DFT results

At the GGA-PBEsol level, the sodium lithium nitride Na<sub>2</sub>LiN<sub>9</sub> in C2/m shows a mean electron mass of 1.30 m_e.

According to SCAN+rVV10, cadmium stannate (Cd<sub>2</sub>SnO<sub>4</sub>) in C2/m has a mean electron mass of 0.19 m_e. Experimentally, Cd2SnO4 (phase not stated) has an electron mass of 0.39 m_e (film, 7e+20 carriers per cm³, 298 K, degenerate n-type, sputtered, from imaginary permittivity, optical Drude analysis).

According to r²SCAN, Ba2HfMnO6 in Fm-3m (remark: not the ground state; doubtful) has a mean electron mass of 0.55 m_e.

According to GGA-PBEsol, PbGe<sub>2</sub>S<sub>6</sub> in Fdd2 (remark: doubtful) has a mean electron mass of 0.64 m_e.

At the GGA-PBEsol level, CaMg<sub>2</sub>P<sub>2</sub>O<sub>8</sub> in P-3 shows a mean electron mass of 0.50 m_e.

According to TASK, ZnHfN2 in I-42d has a mean electron mass of 0.61 m_e.

According to LAK, K4CdAs2 in R-3m has a mean electron mass of 0.26 m_e.

According to r²SCAN, Pb<sub>2</sub>CdSe<sub>2</sub>Te in P-3m1 (remark: doubtful) has a mean electron mass of 0.22 m_e.

At the SOGGA level, SrGe<sub>2</sub>Br<sub>6</sub> in C2/m shows a mean electron mass of 0.60 m_e.

At the mBEEF level, Rb2ZrClI5 in I4mm (remark: doubtful) shows a mean electron mass of 1.56 m_e.

At the HSE level, the cesium lithium palladium oxide CsLiPdO<sub>2</sub> in C2/m shows a mean electron mass of 0.62 m_e.

According to r²SCAN, the cesium lithium antimonide CsLi<sub>2</sub>Sb in Amm2 has a mean electron mass of 0.28 m_e.

At the optB88-vdW level, Ge2S3Se in Cm shows a mean electron mass of 0.56 m_e.

At the AK13 level, the potassium lithium oxide KLiO in I4/mmm shows a mean electron mass of 1.12 m_e.

According to r²SCAN, K2SrMg2S4 in C2/m has a mean electron mass of 0.34 m_e.

At the r²SCAN level, the barium aluminum zirconium oxide BaAl<sub>2</sub>ZrO<sub>6</sub> in P-3m1 shows a mean electron mass of 1.74 m_e.